Formula & Symmetry & Theory & Remark & Formation energy from the elements [eV per atom] \\
\hline
C14H12F4At2N2 & P21/c & optB88-vdW & doubtful: it includes the strain energy of another functional's geometry & -0.27 \\
Ag6 Mn1 Ni5 & Immm, orthorhombic & r2SCAN & - & 0.26 \\